{"compound": "BaMgAg", "space_group": "I4/mmm", "system": "(100) surface, 7.1 Å film", "method": "DFT-PBEsol", "work function [eV]": 2.84}
{"compound": "ScRhGe", "space_group": "Pnma", "system": "Ti atom occupying a Sc lattice site, substituted fraction x = 1/8", "method": "DFT (r2SCAN)", "substitution energy [eV]": 0.86}
{"compound": "HoIn₃", "space_group": "Pm3̄m", "method": "DFT (r2SCAN)", "net moment [μB/atom]": 0.99}
{"compound": "Pt₃SeS₅", "space_group": "Cm", "method": "HSE06+D3", "lattice constant a [Å]": 18.50, "lattice constant b [Å]": 3.559, "lattice constant c [Å]": 5.189, "density [g/cm³]": 8.014, "mean distance to the nearest neighbour [Å]": 2.380, "β of the conventional cell [°]": 90.07}
{"compound": "InGa3AlP5", "space_group": "Cm", "system": "(010) surface, 3.9 Å film", "method": "HSE12", "ionization energy [eV]": 6.31}
{"compound": "cubic BN", "system": "F atom occupying a N lattice site, substituted fraction x = 1/16", "method": "SCAN", "reflectance at 589 nm [%]": 25.75, "refractive index at 589 nm": 1.057, "extinction coefficient at 589 nm": 1.210, "refractive index at 193 nm": 2.199, "extinction coefficient at 193 nm": 0.057}
{"compound": "Ti₃Co₂Cu", "system": "(110) film, ca. 8 Å thick, outermost cobalt exchanged for iridium", "method": "DFT-PBEsol", "mean distance to the nearest neighbour [Å]": 2.524, "height between the outermost atoms [Å]": 6.705, "distance from a replaced site to the nearest atom of the rest of the film [Å]": 2.496}
{"compound": "Sr₂Cu", "system": "(110) film, ca. 8 Å thick, outermost copper exchanged for magnesium", "method": "DFT-PBEsol", "work function [eV]": 2.97}
{"compound": "Ti4SnC2Se", "space_group": "P-6m2", "system": "(11-20) surface, 6.4 Å film", "method": "r2SCAN+rVV10", "work function [eV]": 3.85}
{"compound": "Y₅Te", "space_group": "P4/mmm", "system": "(110) surface, 13.4 Å slab", "method": "DFT (r2SCAN)", "work function [eV]": 2.93}
{"compound": "CeMo₂CSi₂", "space_group": "P4/mmm", "system": "Ga atom occupying a Si lattice site, substituted fraction x = 1/8", "method": "DFT (r2SCAN)", "density of states within about 0.4 eV of the Fermi level [states/eV per atom]": 1.167}
{"compound": "CsRb₃Au₄O₄", "space_group": "Imm2", "method": "DFT-PBEsol", "mean electron mass [m_e]": 0.33}